Calculated properties

Compound & Case & Theory & Remark & Core-level Mo 3d5/2 binding energy (from the Fermi level, calibrated to one measured line) [eV] & Core-level Mo 3d5/2 binding-energy shift (relative to the substrate's own line) [eV] \\
\hline
bare Mo(110) & surface Mo atom (bonded to 10 Mo, and to Mo and Cl of the adsorbate; level with the adsorbate-free surface's top heavy atom) beside intact adsorbed MoO2Cl2, coverage 0.89 per nm² & RPBE ΔSCF on r2SCAN+rVV10 geometries & its lab check passed, but had no case like this; partly dissociated, with a bond stretched by over 18%; at best metastable, as a reacted form is lower & 227.57 & -0.32 \\